Computed values

## orthorhombic plutonium rhenium boride (PuReB4) (Pbam)
r2SCAN results
mass density: 12.6 g/cc

## orthorhombic magnesium gallium fluoride (MgGaF5) (P212121)
r2SCAN results
valence-band separation Ev1 − Ev2: 0.00 eV